Calculated properties

At the ωB97M-V/SMD//B3LYP-D4 level, the aqueous cleavage of the Si-N bond of Si(NH2)2-NH in the ring Si(NH2)2NH(SiH2NH)2 (a cluster model of silicon nitride) by HF with H3O⁺ (associative alternative to the most favorable pathway found, 1 M etchant as a preformed complex, 3 added explicit waters) (remark: this method missed its lab check; ωB97M-V's Si-N barriers are far below those from measured etch rates) shows a Gibbs energy barrier at 25 °C (largest rise from the reactants or any minimum reached first) of 38.9 kJ/mol. According to binary-encounter-Bethe (BEB) theory on Hartree-Fock orbitals with an ωB97M-V threshold, gaseous ZnMe(OAc) (name: (acetato)(methyl)zinc) (remark: not checked against measurements) has a peak total electron-impact ionization cross section of 12.1 Å² and an electron energy at the peak of the ionization cross section of 90 eV. At the a mean-field microkinetic model on optB88-vdW//rev-vdW-DF2 (worse than guessing on published processes) level, thermal ALD of RhSi on Si-terminated MnP-type RhSi(011) (axes b < a < c) from Rh(Me-amd)(CO)2, then SiH4, then H2 (doses: 10 Pa for 2 s then 100 Pa for 10 s then 100 Pa for 10 s, with 5 s purges, Me-amd: N,N'-dimethylacetamidinate) (remark: this model missed its lab check; growth from the precursor alone may be false; the precursor already loosens a ligand as it lands; the model has no sink for the precursor's carbon, so any that stays limits growth; unlimited, CVD-like growth from an endless supply of gas, with solid C favoured) shows a net Rh growth per cycle (200 °C) of 6.3 atoms/nm², a net Si growth per cycle (200 °C) of 8.4 atoms/nm², a net Rh growth per cycle (300 °C) of 670 atoms/nm², a net Si growth per cycle (300 °C) of 890 atoms/nm², a net Rh growth per cycle (400 °C) of 23000 atoms/nm² and a net Si growth per cycle (400 °C) of 30000 atoms/nm². According to r2SCAN, RhAl(110) in the CsCl structure with 15.9 × 10^14 O atoms/cm², deposited at random and then annealed (mean of 2 realizations, slab cross-section 100 Å²) has a mean Al-O bond length between added atoms and the substrate of 1.78 Å and a mean Rh-O bond length between added atoms and the substrate of 2.17 Å. According to r2SCAN on r2SCAN+rVV10 geometries, a C atom (in a molecule with no bond to the surface; bonded to O and 2 C; one of 2 alike) of intact adsorbed acetylacetone (enol) on amorphous SiO2 surface with OH at an areal density of 4.1 nm⁻² (adsorbed at an areal density of 0.69/nm²) (remark: one small patch, and a learned potential made the glass; the surface is metastable, as it has a lower form) has a Bader charge of C (ground state) of 0.71 e, a Bader charge of C (with the core hole, counting its charge) of -0.34 e and an adsorbate's gain of Bader electrons with the core hole (which overstates the charge transfer) of 0.07. At the r2SCAN+rVV10 level, the reaction AlMe2(OiPr) → AlMe2* + OiPr* (AlMe2(OiPr) = isopropoxodimethylaluminium) on pristine Cu(111) (lateral cell area: 0.88 nm²) shows a Al-O distance at the transition state (a bond that the reaction breaks) of 2.74 Å and a lower bound on the transition state's imaginary frequency of 92 cm-1. According to HSE06 on r2SCAN geometries, an In atom (bonded to 5 O at 2.06 to 2.23 Å) in amorphous In-Ga-Zn oxide (In:Ga:Zn = 2:1:2) (defect-free, quenched sample 4) (remark: such values missed their lab check, which had only other elements; a learned potential made the glass) has a quadrupole coupling C_Q of ¹¹⁵In of 90 MHz. According to transition-state theory on rev-vdW-DF2//r2SCAN+rVV10, the reaction Hf(NMe2)4 → Hf(NMe2)3* + NMe2* (Hf(NMe2)4 = tetrakis(dimethylamido)hafnium) at a full inhibitor layer of acetylacetone (enol) (bound by Hacac → C5H7O2* + ½ H2; 2.5 per nm²), less one molecule per cell, on bare Ru(0001) (1.57 nm² cell, gas at 10 Pa) (remark: not checked against measurements; from a constrained structure, not a true saddle; other bonds change too; the inhibitors move aside, over an unknown barrier; the product can fall back, so it assumes a further step that takes 1 s; with estimated vibrations) has a log10 of the net rate per site in s⁻¹, ignoring competing reactions (150 °C) of -22.9, a log10 of the net rate per site in s⁻¹, ignoring competing reactions (250 °C) of -22.4 and a log10 of the net rate per site in s⁻¹, ignoring competing reactions (350 °C) of -22.0. According to PBE0-D3(BJ), the gas-phase reaction PbF3 → PbF2 + F has a Pb-F distance to the leaving ligand in the reactant of 2.026 Å, a total Wiberg-Mayer bond order to the leaving ligand of 0.65, a relaxed force constant of the bond that breaks of 264 N/m, a Bader charge on the leaving ligand in the reactant of -0.62 e and an electronic dissociation energy to unrelaxed fragments of 156 kJ/mol. According to B3LYP-D4/C-PCM, the second intermediate in the aqueous cleavage of the Ge-Si bond of GeH2(OH)-SiH3 (a cluster model of SiGe) by F⁻ (3 further explicit waters, etchant at 1 mol/L, associative path; at this point: with the bond broken and a new group on the center) has a Ge-Si distance (bond to the leaving group) of 4.284 Å, a Ge-F distance (new bond) of 1.811 Å and an angle between the new bond and the bond to the leaving group of 93 degrees. According to r2SCAN ΔSCF, a Ga atom (with a share of the trapped electrons; neighbours O at 1.84, 1.85 and 2.02 Å; nearest metal Ga at 2.51 Å; 1.67 Å from the defect) at an O vacancy (charge 0; the missing O was bonded to 1 In, 2 Ga and 1 Zn; nearest metals Ga at 1.7 Å, Ga at 1.7 Å, Zn at 1.8 Å, In at 2.7 Å and Ga at 3.2 Å) in amorphous In-Ga-Zn oxide (In:Ga:Zn = 1:3:6) (remark: not checked against measurements; a learned potential made the glass) has a core-level Ga 2p binding-energy shift (relative to its element's mean in the defect-free film) of 0.18 eV. At the ωB97M-V//ωB97X-D3(BJ) level, gaseous Mo(CO)2(NO) (name: dicarbonyl(nitrosyl)molybdenum) shows a Mo 4d share of the orbital emptied by vertical ionization of 36 %, a O 2p share of the orbital emptied by vertical ionization of 19 %, a N 2p share of the orbital emptied by vertical ionization of 16 %, a C 2p share of the orbital emptied by vertical ionization of 15 %, a share of the orbital emptied by vertical ionization that lies outside the free atoms' occupied shells of 7 % and a root-mean-square radius of the orbital emptied by vertical ionization of 2.0 Å.